Computed values

Q: What does r²SCAN+rVV10 give for Ti2CO2 [#15]?
A: The mass per unit volume is 4.38 g/cm³, the energy above the lowest-energy combination of other phases is 295 meV/atom and the E_coh is 6.81 eV atom⁻¹.

Q: What does r²SCAN+rVV10 give for BiVTa2 [#123]?
A: The mass per unit volume is 12.79 g/cm³, the energy above the lowest-energy combination of other phases is 36 meV/atom, the E_coh is 6.06 eV atom⁻¹ and the total DOS at the Fermi energy is 0.71 per eV per atom.

Task: estimate the r2SCAN result for Mn2PtAl [Pmn21].
Answer: mass per unit volume 9.61 g/cm³, energy above the lowest-energy combination of other phases -14 meV/atom, E_coh 4.58 eV atom⁻¹ and total DOS at the Fermi energy 0.37 per eV per atom

Q: What does r2SCAN give for AlGa2InO6 [#14]?
A: The mass per unit volume is 5.66 g/cm³, the energy above the lowest-energy combination of other phases is 17 meV/atom and the E_coh is 5.19 eV atom⁻¹.

Q: What does r²SCAN+rVV10 give for PtMnMgCuSe4 [#115]?
A: The mass per unit volume is 5.95 g/cm³, the energy above the lowest-energy combination of other phases is 108 meV/atom, the E_coh is 3.96 eV atom⁻¹ and the total DOS at the Fermi energy is 0.26 per eV per atom.

Q: What does r2SCAN give for Na4B2O5 [#15]?
A: The mass per unit volume is 2.62 g/cm³, the energy above the lowest-energy combination of other phases is -14 meV/atom and the E_coh is 5.07 eV atom⁻¹.

Task: estimate the r²SCAN+U result for corundum-type In2O3 (spin polarisation off).
Answer: mass per unit volume 7.23 g/cm³
Experiment gives In2O3 (α, corundum, R-3c) a density of 7.3115 g/cm³.

Task: estimate the r2SCAN result for Pt3NiCo4 [#139].
Answer: mass per unit volume 14.29 g/cm³, energy above the lowest-energy combination of other phases 33 meV/atom, E_coh 5.17 eV atom⁻¹ and total DOS at the Fermi energy 0.71 per eV per atom

Q: What does r2SCAN give for Ag3Tc4O16 [P-4]?
A: The mass per unit volume is 5.04 g/cm³, the energy above the lowest-energy combination of other phases is 41 meV/atom, the E_coh is 4.61 eV atom⁻¹ and the total DOS at the Fermi energy is 0.43 per eV per atom.

Q: What does r2SCAN give for ScGeNbO6 [#30]?
A: The mass per unit volume is 5.23 g/cm³, the energy above the lowest-energy combination of other phases is 51 meV/atom and the E_coh is 6.28 eV atom⁻¹.

Q: What does r²SCAN+rVV10 give for SnAlMn4MoNb [#123]?
A: The mass per unit volume is 7.48 g/cm³, the energy above the lowest-energy combination of other phases is 49 meV/atom, the E_coh is 4.36 eV atom⁻¹ and the total DOS at the Fermi energy is 0.41 per eV per atom.

Task: estimate the r2SCAN result for Os2MnB [#160].
Answer: mass per unit volume 15.32 g/cm³, energy above the lowest-energy combination of other phases 143 meV/atom, E_coh 6.51 eV atom⁻¹ and total DOS at the Fermi energy 0.48 per eV per atom

Task: estimate the r2SCAN result for Cu3InO6 [C2/m].
Answer: mass per unit volume 5.83 g/cm³, energy above the lowest-energy combination of other phases 46 meV/atom, E_coh 4.00 eV atom⁻¹ and total DOS at the Fermi energy 0.21 per eV per atom

Q: What does r2SCAN give for V2Nb3O8 [#2]?
A: The mass per unit volume is 5.83 g/cm³, the energy above the lowest-energy combination of other phases is 62 meV/atom and the E_coh is 6.56 eV atom⁻¹.

Q: What does r2SCAN give for TaBF8 [P212121]?
A: The mass per unit volume is 4.14 g/cm³, the energy above the lowest-energy combination of other phases is -1 meV/atom and the E_coh is 5.40 eV atom⁻¹.

Q: What does r²SCAN+rVV10 give for Sc2CaSiSe6 [#2]?
A: The mass per unit volume is 4.01 g/cm³ and the E_coh is 4.72 eV atom⁻¹.

Q: What does r2SCAN give for SrCrSnAs2 [Pbcm]?
A: The mass per unit volume is 5.64 g/cm³, the energy above the lowest-energy combination of other phases is 197 meV/atom, the E_coh is 3.36 eV atom⁻¹ and the total DOS at the Fermi energy is 0.29 per eV per atom.

Q: What does r2SCAN give for Si5O25P6 [#148]?
A: The mass per unit volume is 2.79 g/cm³, the energy above the lowest-energy combination of other phases is -10 meV/atom and the E_coh is 5.79 eV atom⁻¹.

Task: estimate the r2SCAN result for SrCsI3 [#62].
Answer: mass per unit volume 3.96 g/cm³, energy above the lowest-energy combination of other phases 5 meV/atom and E_coh 3.16 eV atom⁻¹
Experimentally, SrCsI3 (Cmcm) has a density of 4.25 g/cm³ (single crystal, Eu-doped).

Task: estimate the r2SCAN result for SnGaTi [#47].
Answer: mass per unit volume 6.09 g/cm³, energy above the lowest-energy combination of other phases 153 meV/atom, E_coh 3.82 eV atom⁻¹ and total DOS at the Fermi energy 0.38 per eV per atom

Q: What does r²SCAN+rVV10 give for Ru2TiO7 [#18]?
A: The mass per unit volume is 5.78 g/cm³, the energy above the lowest-energy combination of other phases is 0 meV/atom, the E_coh is 5.59 eV atom⁻¹ and the total DOS at the Fermi energy is 0.07 per eV per atom.

Task: estimate the r²SCAN+rVV10 result for MoPNSe3 [#12].
Answer: mass per unit volume 5.31 g/cm³, energy above the lowest-energy combination of other phases 64 meV/atom and E_coh 4.19 eV atom⁻¹

Task: estimate the r²SCAN+rVV10 result for cubic Laves phase Cr2Hf.
Answer: mass per unit volume 10.78 g/cm³, energy above the lowest-energy combination of other phases 79 meV/atom, E_coh 4.65 eV atom⁻¹ and total DOS at the Fermi energy 0.49 per eV per atom
When Cr2Hf (C14, P63/mmc) is measured, the density is 10.2 g/cm³.

Task: estimate the r²SCAN+rVV10 result for Cs4Cu3AuTe14Se2 [P1].
Answer: mass per unit volume 5.74 g/cm³, energy above the lowest-energy combination of other phases 34 meV/atom and E_coh 2.91 eV atom⁻¹